Within PET-OMat-S (machine-learned potential), Cr3Ni (Pm-3n, #223) (remark: without LO-TO splitting) is found to have a highest zone-center phonon of 284 cm-1.